Computed values

Within r2SCAN+rVV10 on rescaled rev-vdW-DF2 geometries, a single Pd_Si defect 2.5 Å beneath the Si-terminated t-MoSi$_2$(112) surface (remark: the same calculation in rev-vdW-DF2 missed its lab check on pure metals) is found to have a substitution energy of Pd for Si relative to bulk Pd and bulk Si of 1.92 eV and an E$_{seg}$ (vs. equivalent site 4.4 Å deep, negative when this site is preferred) of -0.52 eV.

Within RPBE on rescaled rev-vdW-DF2 geometries, stepped Ru(10$\bar{1}$5) with one Ru atom at a depth of 2.3 Å replaced by W (remark: the same calculation in rev-vdW-DF2 missed its lab check on pure metals) is found to have a substitution energy of W for Ru relative to bulk W and bulk Ru of -0.60 eV and an E$_{seg}$ (vs. equivalent site 3.9 Å deep, negative when this site is preferred) of -0.26 eV.

Within r2SCAN+rVV10 on rescaled rev-vdW-DF2 geometries, Ge substituting for one Si atom at a depth of 3.3 Å in Ni/Si-terminated NiSi(010) (c > a > b cell setting) (remark: the same calculation in rev-vdW-DF2 missed its lab check on pure metals) is found to have a substitution energy of Ge for Si relative to bulk Ge and bulk Si of 0.47 eV and an E$_{seg}$ (vs. equivalent site 5.0 Å deep, negative when this site is preferred) of -0.02 eV.

F in place of one Si atom in the top plane of the Si-terminated C49-TiSi2(021) surface (axes a < c < b, F relaxes off the site) was studied in RPBE on rescaled rev-vdW-DF2 geometries (remark: the same calculation in rev-vdW-DF2 missed its lab check on pure metals; the real surface would probably be partly covered by its own adatoms), where its F_Si defect formation energy with chemical potentials fixed by gas-phase HF minus ½ H$_2$ for F and the elemental solid for Si equals -1.05 eV and its E$_{seg}$ (vs. equivalent site 5.4 Å deep, negative when this site is preferred) equals -3.02 eV.

stepped Rh(211) with one Rh atom at a depth of 0.7 Å replaced by Zn was studied in rev-vdW-DF2 (remark: this method missed its lab check on pure metals), where its substitution energy of Zn for Rh relative to bulk Zn and bulk Rh equals -1.12 eV and its E$_{seg}$ (vs. equivalent site 4.5 Å deep, negative when this site is preferred) equals -0.82 eV.

Within r2SCAN+rVV10 on rescaled rev-vdW-DF2 geometries, one ruthenium atom replacing a host atom in the outermost atomic plane of the stepped (321) face of molybdenum (remark: the same calculation in rev-vdW-DF2 missed its lab check on pure metals) is found to have a substitution energy of Ru for Mo relative to bulk Ru and bulk Mo of -0.25 eV and an E$_{seg}$ (vs. equivalent site 4.0 Å deep, negative when this site is preferred) of -0.78 eV.

Within r2SCAN+rVV10 on rescaled rev-vdW-DF2 geometries, a single zinc solute atom on a substitutional site 1.8 Å below the (100) surface of iridium (remark: the same calculation in rev-vdW-DF2 missed its lab check on pure metals; the real surface reconstructs, unlike this one) is found to have a substitution energy of Zn for Ir relative to bulk Zn and bulk Ir of -0.12 eV and an E$_{seg}$ (vs. equivalent site 3.8 Å deep, negative when this site is preferred) of -0.01 eV.